First-principles data

r2SCAN+U predicts that MgFe2(PO4)2 (space group P1) has a nearest-neighbour bond length d(P–O) of 1.52 Å, a nearest-neighbour bond length d(Fe–O) of 1.97 Å and a nearest-neighbour bond length d(Mg–O) of 1.99 Å.
r2SCAN meta-GGA predicts that YPd2Zn2 (space group I4/mmm) has a Fermi-level DOS projected onto Y 4d orbitals (per eV per Y atom) of 0.70, a Fermi-level DOS projected onto Pd 4d orbitals (per eV per Pd atom) of 0.15 and a Fermi-level DOS projected onto Zn 3d orbitals (per eV per Zn atom) of 0.007.
r2SCAN meta-GGA gives LaScAu4Al2 (space group R-3m) an intraband plasma frequency of 5.02 eV, a root-mean-square Fermi velocity of 6.43 ×10⁵ m/s, a λ × ρ_0 of 13.5 ×10⁻¹⁶ Ω m², a smallest intraband plasma frequency of 3.93 eV, a max. plasma freq. of 5.49 eV and a product of bulk resistivity and mean free path (ρ_0λ) along the optimal axis of 11.6 ×10⁻¹⁶ Ω m².
r2SCAN meta-GGA predicts that the Ba-Sr-Au compound BaSrAu₄ (space group P6/mmm) has a formation energy of -0.80 eV/atom.
r2SCAN+rVV10 gives C14H14MnN2O5S2 (space group C2/c) a magnetic polarization J of 0.15 T.
r2SCAN meta-GGA predicts that the Mn-Cu-Au compound MnCu₆Au₅ (space group Immm) has a bandgap calculated with spin–orbit coupling (SOC) of 0.00 eV.
r2SCAN meta-GGA predicts that the Sc-Fe-Al compound ScFe₅Al₇ (space group Imm2) has a logarithmic volume derivative of the magnetic moment of 1.02 and a hydrostatic bulk modulus of 127 GPa.
r2SCAN meta-GGA gives the Sc-Pt-Zn compound ScPt₂Zn (space group Pmmn) a ρλ figure of merit along the worst transport axis of 16.8 ×10⁻¹⁶ Ω m².